* thermal ALD of Ni2Si on Ni-terminated δ-Ni2Si(100) (axes b < a < c) from Ni(CH2CHCH2)Cp, then Si2Cl6, then H2, doses: 10 Pa for 2 s then 100 Pa for 10 s then 100 Pa for 10 s, with 5 s purges: a mean-field microkinetic model on r2SCAN+rVV10//rev-vdW-DF2 (worse than guessing on published processes) (remark: this model missed its lab check; growth from the precursor alone may be false; the precursor already loosens a ligand as it lands; the model has no sink for the precursor's carbon, so any that stays limits growth; self-limited growth, off the film's composition) net Ni deposition per ALD cycle at 100 °C 1.4 atoms/nm², net Si deposition per ALD cycle at 100 °C 0.024 atoms/nm², net Ni deposition per ALD cycle at 200 °C 4.2 atoms/nm², net Si deposition per ALD cycle at 200 °C 0.64 atoms/nm²